Calculations on one Ni atom on free-standing monolayer 1T-HfSe2 with two Se vacancies, one in each face and as close as they can be (at the transition state for passing through) with r²SCAN+rVV10 yield a distance from the sheet's mid-plane of 0.46 angstrom, a QTAIM charge of Ni of -0.73 e, a r$_{min}$(Ni–Hf) of 2.45 angstrom and a ΔE$_{def}$(sheet) of 0.16 eV.
With r²SCAN+rVV10, we obtain for one Li atom on a perfect, vacancy-free 1T-HfSe$_{2}$ ML sheet (freestanding) (where it lands) (remark: this method missed its lab check) a distance from the sheet's mid-plane of 2.78 angstrom.
Calculations on K (single atom) / free-standing pristine 1L GaS (at the transition state for passing through) with r²SCAN+rVV10 yield a distance from the sheet's mid-plane of 0.00 angstrom, a QTAIM charge of K of 0.62 e, a r$_{min}$(K–Ga) of 2.71 angstrom, a r$_{min}$(K–S) of 2.94 angstrom and a ΔE$_{def}$(sheet) of 1.74 eV.
With r²SCAN+rVV10, we obtain for individual Li atom on a free-standing 1H-MoS$_{2}$ membrane with a single-atom Mo vacancy (where it lands) (remark: this method missed its lab check) a distance from the sheet's mid-plane of 2.45 angstrom.